First-principles data

DD-PBE0 on HSE06 geometries gives a substitutional W atom (W_Si) in silicon (Si) (charge 0, spin 1, about Td symmetry, nucleus: Si with 4 Si at 2.36 Å, 4.53 Å from the atom with the most spin, mean of 12 alike) (remark: the isotropic part lacks core polarization) an isotropic part of the ²⁹Si hyperfine tensor of 0.89 MHz and a silicon-29 dipolar hyperfine coupling constant (A∥ − A_iso)/2 of -0.15 MHz.